Computed values

HSE06 gives interstitial Ir in alpha-Al2O3 (R-3c) (charge +2, spin 1/2, about Ci symmetry, nucleus: Al with 6 O at 1.78 to 2.15 Å, 2.29 Å from the atom with the most spin, mean of 2 alike) (remark: the isotropic part lacks core polarization) a ²⁷Al Fermi contact coupling A_iso of -10.7 MHz and a ²⁷Al dipolar hyperfine coupling b (A_∥ = a_iso + 2b) of 0.84 MHz.